Simulation summary

tetragonal SrCaNb₂O₆ [P4/mmm] | r²SCAN | density of states within about 0.2 eV of the Fermi level 0.252 states/eV per atom
Rb2MgIBr3 [Immm], at 1.5 GPa | PET-MAD-S 1.6+D3(BJ) (machine-learned potential) | volume 34 Å³ per atom